PBE0 predicts that Sr2HfGeO6 (I4/m) has a ΔEf of -2.9 eV/atom.
r2SCAN gives U2N3 (uranium nitride) (P-3m1) a magnetic moment per atom of 0.6 μ_B/atom.
r2SCAN predicts that LaWN3 (lanthanum tungsten nitride) (Pnma) has a density ρ of 9.56 g/cc, an energy relative to competing phases of 42 meV per atom, a cohesive energy Ec of 6.43 eV/atom and a DOS at EF of 0.10 per eV per atom.
rev-vdW-DF2 gives Cs2GaSbBr6 (Fm-3m) a magnetic moment per atom of 0.0 μ_B/atom.
HSE06 predicts that Y2Se2S (Pmmm) has a computed band gap of 2.3 eV.
r2SCAN+rVV10 predicts that Na2WReO6 (sodium tungsten rhenium oxide) (P2_1/c) has a ΔEf of -2.1 eV/atom.
HSE06 gives normal spinel TiMg2O4 a computed band gap of 6.3 eV.
r2SCAN gives A-site-ordered perovskite ThMn4Cu3O12 a ΔEf of -2.0 eV/atom.